Computed values

Compound & Symmetry & System & Method & Remark & Result \\
\hline
cubic Y2O3 & Ia-3 & Fe migration by the vacancy mechanism, path: the lowest for long-range travel, on Y's site, paired with a vacancy of Y, charge -3 & PBEsol & a rival form or path lies close; the supercell may bias an open shell's anisotropy; not checked against measurements & strain derivative of the migration barrier for biaxial strain in the (001) plane (tensile positive), minimum over orientations -80 meV/%; rate of change of the diffusion barrier with equibiaxial tensile strain in the (001) plane, highest value over orientations 182 meV/%; lower limit over orientations of the slope of hopping barrier versus tensile strain, uniaxial loading along [110] -94 meV/%; maximum strain derivative of the migration barrier over orientations, uniaxial stress along [110] (tensile strain positive) 105 meV/% \\
hafnon (HfO₄Si) & - & Ruᵢ migration, path: the lowest for long-range travel along one line, charge +2 & PBEsol & a change of spin could lower the barrier; the supercell may bias an open shell's anisotropy; not checked against measurements & biaxial strain sensitivity of the activation energy for migration, (001) plane, tension positive -239 meV/%; slope of the hopping barrier versus tensile strain for uniaxial loading along [100] -113 meV/% \\
4H-CSi & - & diffusion of silicon-site sulfur via silicon vacancies, path: the lowest for long-range travel within one plane, charge +1 & r2SCAN & a rival form or path lies close; the supercell may bias an open shell's anisotropy; not checked against measurements & biaxial strain sensitivity of the activation energy for migration, (001) plane, tension positive -237 meV/%; lower limit over orientations of the slope of hopping barrier versus tensile strain, uniaxial loading along [100] -193 meV/%; maximum strain derivative of the migration barrier over orientations, uniaxial stress along [100] (tensile strain positive) 80 meV/% \\